First-principles data

Q: What does r2SCAN on r2SCAN+rVV10 geometries give for a surface Ir atom (bonded to 9 Ir, and to N of the adsorbate; 1.1 Å below the adsorbate-free surface's top heavy atom) beside intact adsorbed SiH3(NMe2) on p(2×2)-O/Ir(111) (0.25 ML, fcc hollow) (coverage 0.98 × 10¹⁴ cm⁻²) (remark: at best metastable, as a reacted form is lower)?
A: The ground-state Bader charge of Ir is 0.11 e and the atoms-in-molecules (AIM) charge on Ir with the core vacancy present and its charge counted is -0.05 e.

Task: estimate the r2SCAN meta-GGA result for Ir incorporated on the Al sublattice in intermetallic Ru2Al3 (#139) (lowest-energy inequivalent site).
Answer: Ir Bader charge -2.20 e, μ(Ir) 0 μ_B, relaxation volume ΔV_rel 1.1 Å3, nearest Ir–Al separation 2.56 Å and nearest Ir–Ru separation 2.64 Å

Q: What does r2SCAN meta-GGA give for a single additional Ir atom in tungsten mononitride (WN) (#221) (on a W site, having kicked out the W atom)?
A: The Ir Bader charge is 0.46 e, the μ(Ir) is 0 μ_B, the relaxation volume ΔV_rel is 7.6 Å3 and the nearest Ir–N separation is 2.02 Å.